Calculated properties

We ran PBEsol on HSE06 geometries on interstitial O in monoclinic ZrO2 (space group P21/c) (charge +1, spin 1/2, about C1 symmetry, nucleus: Zr with 8 O at 2.05 to 2.79 Å, 2.79 Å from the atom with the most spin) (remark: this charge is never the stable one) and found that its quadrupolar coupling constant of ⁹¹Zr is -34.5 MHz and its net unpaired spin inside the atomic Voronoi polyhedron is 0.001 electrons.